| Compound | System | Method | Remark | Result |
|---|---|---|---|---|
| unsupported (001) nanosheet comprising 6 cationic layers of t-ZrO2 (P42/nmc) | H2O adsorbed on both surfaces at 2 per 26 Å² each, indexed to lattice parameters 3.6, 3.6 and 5.2 Å | one-shot HSE06 on r²SCAN+rVV10 orbitals and geometries | not checked against measurements; the film left that phase as it relaxed, and what it became depends on the search; sensitive to the arrangement of H; the k-mesh can miss a band edge | ionisation energy (mean of both faces) 7.38 eV; electron affinity (mean of both faces) 1.76 eV; calculated band gap (counting any surface states) 5.6 eV |
| gaseous Ti(OiPr)2⁻ | doublet, anion of: diisopropoxotitanium | r²SCAN-D4//ωB97X-D3(BJ) | - | electronic energy of the quartet relative to the doublet 0.28 eV |
| amorphous HfO2 with 6.7 OH/nm² | reaction [C4H10O3P]H* + Hf(NMe2)4 → [C4H10O3P]Hf(NMe2)3* + HNMe2 (Hf(NMe2)4 = tetrakis(dimethylamido)hafnium) at a full inhibitor layer of butylphosphonic acid (bound by BuPO3H2 + OH* → PC4H10O3* + H2O; 3.3 per nm²), 1.19 nm² slab cell, gas phase at 10 Pa | transition-state theory on ωB97M-V//r²SCAN+rVV10 | not checked against measurements; from a constrained structure, not a true saddle; one patch of a glass that a learned potential made; the top may be a constrained point on the way into the layer; with estimated vibrations | Arrhenius activation energy of the reaction from the adsorbed state (250 °C) 0.38 eV; log10 of the rate constant of the reaction from the adsorbed state in s⁻¹ (250 °C) 3.8; log10 of the reverse rate constant in s⁻¹ (250 °C) 2.5; log10 of the reaction probability per collision (250 °C) -7.9 |
| gas-phase reaction PtMe2(cod) → PtMe2 + cod | cod: 1,5-cyclooctadiene | ωB97M-V//PBE0-D3(BJ) | not checked against measurements | bond dissociation enthalpy at 298 K 234.0 kJ/mol; Gibbs energy of reaction at 298 K and 1 bar 172 kJ/mol; Gibbs energy of reaction at 500 K and 1 bar 130 kJ/mol; Gibbs energy of reaction at 700 K and 1 bar 90 kJ/mol |